{"compound": "SnSrTi2O6", "space_group": "Fm-3m", "method": "MACE-MPA-0 (machine-learned potential)", "wavenumber of the lowest-lying optical phonon at the Brillouin zone centre (negative if imaginary) [cm-1]": -166.2}
{"compound": "Ga2AlNAs2", "space_group": "I-4m2", "method": "GGA-PBEsol", "G_VRH [GPa]": 46.13, "isotropic Young's modulus in the Voigt–Reuss–Hill (VRH) scheme [GPa]": 118.3, "elastic tensor component C11 [GPa]": 162.6, "elastic tensor component C12 [GPa]": 44.44, "elastic tensor component C13 [GPa]": 67.29, "elastic tensor component C33 [GPa]": 132.1}